Task: estimate the r²SCAN result for MgZn3O4 (Cm).
Answer: bulk modulus 143 GPa